Computed values

Q: What does r2SCAN meta-GGA give for the (001) Nb3Ru surface (#63) (4.5 Å film)?
A: The N(E) within ~0.2 eV of EF is 1.211 states/eV per atom.

Task: estimate the r2SCAN meta-GGA result for the Al_Mo defect (site 3 of 3) in a sheet of W2Mo3S2Se8 (1 in 6).
Answer: largest local spin magnetic moment μ_spin 0.829 μ_B

Task: estimate the SevenNet-0 (machine-learned potential) result for La substituting for Y in YTaN2 (P63/mmc) (1 in 8).
Answer: substitution energy E_sub 1.06 eV

Task: estimate the SG4 result for the (110) Nb5Pt4Cu surface (#123) (3.9 Å film) (remark: doubtful: it includes the strain energy of another functional's geometry).
Answer: surface energy γ 2.57 J/m²